DFT results

Crystal & Symmetry & Case & Method & Remark & Result \\
\hline
Hf3Co4Ge4 & Immm & neutral carbon in an interstitial position, 33 atoms/cell & PBEsol & - & mean density of states in a window of roughly ±0.4 eV centred on EF 0.625 states/eV per atom \\
HfZr2N & R-3m & oxygen incorporated on the nitrogen sublattice, substitution level 1/7 & r2SCAN & - & mean density of states in a window of roughly ±0.4 eV centred on EF 0.862 states/eV per atom \\
La2YPt2 & P4/mbm & - & HSE06 & - & mean density of states in a window of roughly ±0.4 eV centred on EF 0.785 states/eV per atom \\
Pd18TlIn26 & R3m & - & PBEsol & - & mean density of states in a window of roughly ±0.4 eV centred on EF 0.272 states/eV per atom \\
Pt3Se4 & I41/amd & Cu substituting for Pt (6-fold site), 1 in 12 & GFN1-xTB (tight binding) & - & mean density of states in a window of roughly ±0.4 eV centred on EF 0.519 states/eV per atom \\
V4Co3Os & Im-3m & - & OFR2 & - & mean density of states in a window of roughly ±0.4 eV centred on EF 0.830 states/eV per atom; spin polarization near the Fermi level 57.93 %; largest local spin magnetic moment μ_spin 1.323 Bohr magnetons \\
SrZrPd2 & P4/mmm & neutral zirconium vacancy defect, 32 atoms/cell & PBEsol & - & mean density of states in a window of roughly ±0.4 eV centred on EF 0.609 states/eV per atom \\
ZrAgZnSn & Pmmm & tantalum incorporated on the zirconium sublattice, substitution level 1/8 & r²SCAN+SOC & - & mean density of states in a window of roughly ±0.4 eV centred on EF 0.335 states/eV per atom \\
SrMg8Ir4 & I4/mmm & neutral boron in an interstitial position, 52 atoms/cell & r2SCAN & doubtful: the cells may differ in a second way, such as a distortion that only some of them made, so their differences needn't come from the stated change & mean density of states in a window of roughly ±0.4 eV centred on EF 0.538 states/eV per atom \\
Ag7Cu2 & P-3m1 & Pt substituting for Ag (site 2 of 4), 1 in 28 & PBEsol & - & mean density of states in a window of roughly ±0.4 eV centred on EF 0.272 states/eV per atom \\
Co5Ge3 & P63/mcm & - & LDA & - & mean density of states in a window of roughly ±0.4 eV centred on EF 1.158 states/eV per atom; spin polarization near the Fermi level -39.60 %; largest local spin magnetic moment μ_spin 0.572 Bohr magnetons \\
Y8CuSe7 & I4/mmm & tellurium incorporated on the selenium sublattice (site 2 of 2), substitution level 1/14 & LDA & - & mean density of states in a window of roughly ±0.4 eV centred on EF 0.494 states/eV per atom \\
Ca2AgIn & Fm-3m & mercury incorporated on the silver sublattice, substitution level 1/8 & HSE06 & - & mean density of states in a window of roughly ±0.4 eV centred on EF 0.506 states/eV per atom \\
Ca3Cu7Ga2 & C2/m & - & PBEsol & - & mean density of states in a window of roughly ±0.4 eV centred on EF 0.465 states/eV per atom \\
RhCu7 & Fm-3m & neutral H interstitial, 32-atom cell & PBEsol & - & mean density of states in a window of roughly ±0.4 eV centred on EF 0.438 states/eV per atom \\
Sc6CoNiIn4 & I4/mmm & - & r2SCAN & - & mean density of states in a window of roughly ±0.4 eV centred on EF 0.539 states/eV per atom; spin polarization near the Fermi level -16.40 %; largest local spin magnetic moment μ_spin 1.572 Bohr magnetons; E_mix (ref. Sc3CoIn2 and Sc3NiIn2, both P4/mmm) 9.625 meV/atom \\
Pd9NiSn2 & P4/mmm & aluminum incorporated on the tin sublattice, substitution level 1/4 & HSE06 & - & mean density of states in a window of roughly ±0.4 eV centred on EF 0.465 states/eV per atom; spin polarization near the Fermi level -23.76 %; largest local spin magnetic moment μ_spin 1.457 Bohr magnetons \\
La2Ir3PdAl4 & P-4m2 & - & PBEsol & - & mean density of states in a window of roughly ±0.4 eV centred on EF 0.639 states/eV per atom \\
Nb3S4 & P6_3/m & boron incorporated on the sulfur sublattice (6-fold site), substitution level 1/16 & r2SCAN & - & mean density of states in a window of roughly ±0.4 eV centred on EF 0.400 states/eV per atom \\
W3MoGeSi7 & Imm2 & neutral antisite germanium on the silicon sublattice (site 2 of 5), 36 atoms/cell & HSE06 & - & mean density of states in a window of roughly ±0.4 eV centred on EF 0.072 states/eV per atom \\
Ni2ZrGe2 & P4/nmm & gallium incorporated on the germanium sublattice (5-fold site), substitution level 1/16 & r2SCAN & - & mean density of states in a window of roughly ±0.4 eV centred on EF 0.511 states/eV per atom \\
Ca2Ni4PAs3 & C222 & Sb substituting for As (4-fold site), 1 in 9 & r2SCAN & - & mean density of states in a window of roughly ±0.4 eV centred on EF 0.560 states/eV per atom \\
orthorhombic MnAl6 & - & cadmium incorporated on the aluminum sublattice (site 1 of 3), substitution level 1/36 & LDA & - & mean density of states in a window of roughly ±0.4 eV centred on EF 0.362 states/eV per atom \\
VPd2NiGe2 & P-4m2 & neutral vanadium vacancy defect, 24 atoms/cell & HISS & - & mean density of states in a window of roughly ±0.4 eV centred on EF 0.258 states/eV per atom; spin polarization near the Fermi level -28.37 %; total spin moment per cell 11.29 Bohr magnetons; largest local spin magnetic moment μ_spin 2.500 Bohr magnetons \\